Simulation summary

When a neutral Nb vacancy (next to 6 Se) in Nb2W2S3Se5 (P3m1) (36-atom cell) is calculated with r2SCAN, the D(E) averaged from about 0.4 eV below to about 0.4 eV above E$_{F}$ is 0.319 states/eV per atom.